Calculated properties

At the r2SCAN level, a neutral Ti vacancy in TiNb2Pt (P42/mmc) (32-atom cell, from the pure elements) shows a defect formation enthalpy ΔH_f of 3.04 eV.
At the HSE06 level, a neutral indium vacancy (site 3 of 3) in In₃AlN₃As (Pm) (relative to the pure elements, supercell of 32 atoms) (remark: doubtful: it includes the strain energy of another functional's geometry) shows a defect formation enthalpy ΔH_f of 1.97 eV.
At the HSE06 level, a neutral aluminum vacancy (next to 1 As and 3 Sb) in GaAl₂AsSb₂ (Cm) (relative to the pure elements, supercell of 36 atoms) (remark: doubtful: it includes the strain energy of another functional's geometry) shows a defect formation enthalpy ΔH_f of 3.64 eV.
At the r2SCAN level, a neutral manganese vacancy in K₄MnBr₆ (R3̄c) (relative to the pure elements, supercell of 44 atoms) shows a defect formation enthalpy ΔH_f of 4.32 eV.
At the SevenNet-l3i5 (machine-learned potential) level, a neutral silicon vacancy (site 4 of 6) in Sn₃GeSi₆ (Cm) (relative to the pure elements, supercell of 30 atoms) shows a defect formation enthalpy ΔH_f of 0.83 eV.
At the SCAN+rVV10 level, a neutral aluminum vacancy (site 1 of 3) in In₂Ga₃Al₃Sb₈ (P1) (relative to the pure elements, supercell of 32 atoms) (remark: doubtful: it includes the strain energy of another functional's geometry) shows a defect formation enthalpy ΔH_f of 2.27 eV.
At the MACE-MPA-0 (machine-learned potential) level, a neutral sulfur antisite on the selenium site in Ge₃SSeTe (Cm) (relative to the pure elements, supercell of 24 atoms) shows a defect formation enthalpy ΔH_f of 0.04 eV.
According to r2SCAN, a neutral nickel vacancy in HfTiMoNi (P4mm) (relative to the pure elements, supercell of 32 atoms) has a defect formation enthalpy ΔH_f of 1.92 eV.
At the LDA level, a neutral O vacancy (next to 1 Al and 3 Ga) in Mg2Ga3AlO8 (R3m) (28-atom cell, from the pure elements) (remark: doubtful: it includes the strain energy of another functional's geometry) shows a defect formation enthalpy ΔH_f of 6.19 eV.
At the r2SCAN level, a neutral La vacancy (site 1 of 2) in SrLa2HfO6 (R3) (40-atom cell, from the pure elements) shows a defect formation enthalpy ΔH_f of 12.42 eV.
At the PET-OMat-S (machine-learned potential) level, the neutral tellurium self-interstitial in Pb₂SnSeTe₂ (P3m1) (relative to the pure elements, supercell of 24 atoms) shows a defect formation enthalpy ΔH_f of 2.01 eV.
At the PBEsol level, a neutral indium vacancy (site 4 of 5) in In₅Ga₃As₈ (Pm) (relative to the pure elements, supercell of 32 atoms) (remark: doubtful) shows a defect formation enthalpy ΔH_f of 3.09 eV.